Computed values

1. reaction in which Br2 oxidises the Ge–Ge bond of the germanium model fragment Ge(GeH3)(OH)2-GeH3 in an aqueous medium, one-step oxidation, [etchant] = 1 M, 3 extra explicit H2O: r2SCAN-D4/SMD//B3LYP-D4 (remark: this method missed its lab check; the change with temperature is unreliable; ωB97M-V's barriers for Ge and SiGe are far above those from measured etch rates) decadic logarithm of the Eyring–Polanyi rate per bond in s⁻¹ at 80 °C with etchant at 1 mol dm⁻³ 4.9
2. clean GaP(110), reaction H2Se(g) → SeH* + H* (dissociative adsorption; SeH goes to the Ga atom and H to the P atom) at two bonded surface atoms (bare Ga and bare P), 1.25 nm² cell: rev-vdW-DF2//r2SCAN+rVV10 (remark: not checked against measurements) binding energy of the reactant to the surface (negative if bound) -0.93 eV, product energy relative to the isolated reactants -1.31 eV
3. a-InGaZnO (In:Ga:Zn = 2:1:1), O atom (bonded to 3 In and 1 Zn; 3.29 Å from the defect) at interstitial H (charge +1; as a hydroxyl; nearest metals Zn at 2.5 Å, In at 2.5 Å, Ga at 2.7 Å, In at 2.7 Å and In at 2.9 Å): LAK on r2SCAN geometries (remark: such values missed their lab check; a learned potential made the glass; includes a lasting rearrangement of the glass) ¹⁷O quadrupole coupling constant (C_Q) 1.66 MHz
4. amorphous gallium zinc oxide with an atomic Ga:Zn ratio of 2:1, Ga atom (neighbours O at 1.92, 1.92, 1.94 and 2.04 Å; H at 1.67 Å; nearest metal Ga at 2.72 Å; 1.67 Å from the defect) at an O vacancy holding one H (charge 0; as H on metal; the missing O was bonded to 2 Ga and 2 Zn; nearest metals Ga at 1.8 Å, Ga at 2.0 Å, Zn at 2.1 Å, Zn at 2.7 Å and Zn at 2.8 Å): DFT (r2SCAN) (remark: a learned potential made the glass; this form is never the stable one in HSE06) s-projected atomic spin population (PAW sphere) -0.005 electrons, α minus β p-electron population in the atom's PAW sphere 0.007 electrons, on-site d spin population (PAW sphere) 0.012 electrons
5. SnF4 (001) surface, reaction Sn* + 4 F* + 3 HI(g) → Sn vacancy + SnFI3(g) + 3 HF(g) at a top Sn atom (originally bonded to 6 F), simulation cell with a 1.65 nm² cross-section parallel to the surface: HSE06-D3(BJ)//r2SCAN+rVV10 (remark: r2SCAN+rVV10 missed its lab check on which materials etch) energy change of the overall reaction per etched atom 1.67 eV
6. Sn substituting for one Mo atom at a depth of 1.2 Å in Si-terminated hexagonal MoSi2(10-11), Sn displaced from the lattice site after relaxation: RPBE on rescaled rev-vdW-DF2 geometries (remark: the same calculation in rev-vdW-DF2 missed its lab check on pure metals) impurity formation energy E_form for Sn in place of Mo, relative to the elemental solids α-Sn and Mo 1.78 eV, segregation energy E_seg with respect to the same type of site at a depth of 4.6 Å (negative if this site is favoured) -3.47 eV
7. solid Ni(C6H14NO)2 (C6H14NO has SMILES CN(C)C(C)(C)C[O-]), molecular crystal, space group Pbca, 4 formula units per primitive cell: rev-vdW-DF2 (remark: this method missed its lab check on differences between like compounds; melting and decomposition are ignored; this method overstates metal-organics' vapor pressures, on average over tenfold; this functional's sublimation energies depend on the pseudopotentials) decimal logarithm of the saturated vapour pressure in Pa at 125 °C 0.4
8. the reaction MoOCl3* + Al* → MoOCl2* + AlCl* on Mo(110) precovered with 14.3 Al per nm², 1.12 nm² cell: RPBE//rev-vdW-DF2 (remark: the clean surface's value is doubtful) TS energy shift, covered minus clean surface, gas-referenced 1.95 eV
9. a-InGaZnO (In:Ga:Zn = 3:1:1), O atom (bonded to 2 Ga and 1 Zn at 1.82 to 1.99 Å), undefected host, quenched structure no. 6: LAK on r2SCAN geometries (remark: such values missed their lab check; a learned potential made the glass) ¹⁷O quadrupole coupling constant (C_Q) 3.78 MHz
10. Zr_B defect in a freestanding h-BN monolayer: hybrid DFT (HSE06) (remark: the conduction band edge is a weakly bound state; such values missed their lab check) donor level (+1/0) below Ec 3.60 eV
11. N2H4* dissociation to 2 NH2* on the Ru(0001) surface covered with 2.9 PF3 per nm², 1.02 nm² of surface per periodic cell: RPBE//rev-vdW-DF2 (remark: not checked against measurements) reaction energy relative to isolated adsorbed species, without coadsorbate interactions -1.45 eV
12. a-InGaZnO (In:Ga:Zn = 3:2:1), Zn atom (bonded to 4 O at 1.89 to 1.95 Å), undefected host, quenched structure no. 8: LAK on r2SCAN geometries (remark: such values missed their lab check; a learned potential made the glass) nuclear quadrupole coupling constant C_Q of ⁶⁷Zn 16.8 MHz
13. reaction Co(cyclo[CCHCHCHCH])(CO)2* → Co(CO)2* + cyclo[CCHCHCHCH]* on Co/Si-terminated CoSi2(110): harmonic transition-state theory on RPBE//rev-vdW-DF2 200 °C forward rate constant, log10(k/s⁻¹) 8.1, 300 °C forward rate constant, log10(k/s⁻¹) 9.2, 400 °C forward rate constant, log10(k/s⁻¹) 10.0, log10 of the reverse rate coefficient in s⁻¹ per surface site at 300 °C, for unit coverages of the reacting species 7.7
14. TS for inward diffusion of O at Ir(100), O coverage 1.7 atoms/nm², between the most stable subsurface sites at depths of up to 2.15 Å and 2.15–4.3 Å: rev-vdW-DF2 (remark: the real surface reconstructs, unlike this one; the saddle leads to a state with a displaced host atom) h_O above the clean-surface top atomic plane -1.16 Å, minimum O–Ir interatomic distance 1.98 Å, Bader charge on O -0.79 e
15. amorphous In-Ga-Zn oxide (In:Ga:Zn = 2:1:3), O atom (neighbours Ga at 1.91 Å (which has 4 O), Zn at 2.02 Å (4 O), Zn at 2.07 Å (4 O), In at 2.21 Å (6 O)), defect-free, quenched sample 3, 1 eV broadening, energy scale calibrated to ZnO's measured peak: r2SCAN with half a core hole (remark: such values missed their lab check; a learned potential made the glass) rising-edge energy at 0.25 Mb in the O K-edge absorption spectrum 532.39 eV, spectral centroid Ec of the oxygen K-edge absorption in the range 528 to 548 eV 538.64 eV, O K-edge NEXAFS peak position (1st of 3) 534.5 eV, O K-edge NEXAFS peak energy (2nd peak out of 3) 536.7 eV, photon energy at the 3rd of 3 O K-edge absorption maxima 538.3 eV
16. tetragonal germanium dioxide, tungsten at the germanium position (WGe), charge +1, spin 1/2, about D2h symmetry, nucleus: W with 6 O at 1.92 to 1.94 Å, part of the defect and with the most spin: DD-PBE0 on HSE06 geometries spin density integrated over the atom's Voronoi cell 0.749 electrons
17. bare Co(0001), ordered monolayer of the carboxylic acid C7H5F9O2 (R-COOH → RCOO* + ½ H2, R = 1H,1H,2H,2H-perfluorohexyl), 3.17 molecules per nm², 1 per cell: rev-vdW-DF2 (remark: this kind of calculation missed its lab check; such changes were mostly too negative) work function change upon coating -0.25 eV
18. beta-Ga2O3 (C2/m), Zn on Ga's site, on the Ga site with 4 O neighbours at a mean 1.84 Å, net spin 1 μB at charge 0 and 0 μB at charge -1, in a metastable form at charge -1: DD-r2SCAN acceptor level (0/-1) above Ev 1.81 eV, acceptor level (0/-1) below Ec 3.73 eV; vs expt.: Ga2O3 (β, C2/m): defect level above the valence band 0.79 eV (film, for Zn, deep acceptor, Zn on Ga site, Mg-Zn co-doped, optical absorption)
19. polar orthorhombic (Pca21) HfO2 with La on 6.25% of the cation sites and compensating vacancies on 1.56% of the O sites, lattice-matched to the polar phase's (001) plane under 0% biaxial strain, own minimum-energy orientation, cation disorder from a single Hf30La2O63 SQS: DFT-PBEsol (remark: not checked against measurements) film energy relative to the polar orthorhombic phase (Pca2_1) film 0.0 meV per formula unit
20. Ge/Sn co-substituted ZrO2 (monoclinic, P21/c) with cation fractions of 6.25% and 6.25%, respectively, stress-free, Zr28Ge2Sn2O64 SQS supercell, one configuration: DFT-PBEsol mean static dielectric constant at fixed strain 20.5, minimum principal value of the static relative permittivity tensor at fixed strain 16.9, middle principal static relative permittivity at fixed strain 20.5, ε_max^S (static, largest principal value) 24.3
21. gas-phase ligand exchange Sc(Me-amd)Cp2 + BH3 → ScHCp2 + BH2N(C(CH3)(NCH3))(CH3), Me-amd: N,N'-dimethylacetamidinate: ωB97X-D3(BJ) reacting Sc-N bond length in reactant 1 2.18 Å, first-reactant Mayer bond order for the Sc–N bond that undergoes reaction 1.16, Hirshfeld atomic charge on scandium in reactant 1 0.42 e, B–H interatomic distance for the bond undergoing reaction in the second reactant 1.20 Å, MBO of the reacting B–H bond in reactant 2 0.98, net atomic charge of B in the second reactant from Hirshfeld analysis 0.18 e
22. amorphous gallium zinc oxide with an atomic Ga:Zn ratio of 5:1, O atom (neighbours Ga at 1.87 Å (which has 4 O), Ga at 1.89 Å (4 O), Ga at 2.03 Å (5 O), Zn at 2.49 Å (5 O)), defect-free, melt-quenched sample 8, broadened by 1 eV, energy scale aligned to the experimental peak of ZnO: r2SCAN with a full core hole (remark: such values missed their lab check; a learned potential made the glass) rising-edge energy at 0.25 Mb in the O K-edge absorption spectrum 532.74 eV, spectral centroid Ec of the oxygen K-edge absorption in the range 528 to 548 eV 538.88 eV, O K-edge NEXAFS peak position (1st of 2) 534.5 eV, O K-edge NEXAFS peak energy (2nd peak out of 2) 538.7 eV
23. Hf0.5Zr0.5O2, polar orthorhombic phase (Pca21), Hf16Zr16O64 SQS (one configuration), (011) film strained biaxially by -2%, collective polarization reversal, o-t-o path: r2SCAN+rVV10 cell volume per cation at the saddle point 32.94 Å3, calculated VBM–CBM gap (at the transition state) 4.79 eV
24. IrO2 (iridium oxide) (P4_2/mnm), I bound to the O vacancy: r2SCAN+rVV10 on rescaled r2SCAN geometries (remark: not checked against measurements; the small cell strains the interstitial, raising its energy) base-10 logarithm of the number of vacancies per host atom needed to bind half of the iodine atoms at 100 °C -64.1, base-10 logarithm of the number of vacancies per host atom needed to bind half of the iodine atoms at 400 °C -35.6, base-10 logarithm of the number of vacancies per host atom needed to bind half of the iodine atoms at 800 °C -22.4